| crystal | symmetry | system | theory | result |
|---|---|---|---|---|
| In6PNAs2Sb2 | Cm | +1.2% shear strain between [100] and [010] | DFT (r2SCAN) | mean distance to the nearest neighbour 2.502 Å; shortest distance from N to its first shell of neighbours 2.197 Å; longest distance from N to its first shell of neighbours 2.386 Å |
| LuBiGa2O6 | P4/mmm | on the lattice of LuBiAl2O6 | DFT (PBEsol) | mean distance to the nearest neighbour 1.999 Å; mean distance from the Ga site to its 6 nearest neighbours 1.854 Å |
| CaMg2Cl6 | - | 2D sheet | DFT (PBEsol) | mean distance to the nearest neighbour 2.519 Å; height between the outermost atoms 2.853 Å; lattice constant a 3.741 Å; lattice constant b 19.59 Å; mean distance from the Cl site to its 3 nearest neighbours 2.576 Å |
| CdMg2ZnO4 | Pm | +2.25% shear strain between [010] and [001] | DFT (PBEsol) | mean distance to the nearest neighbour 1.989 Å; shortest distance from O to its first shell of neighbours 1.929 Å; longest distance from O to its first shell of neighbours 2.213 Å |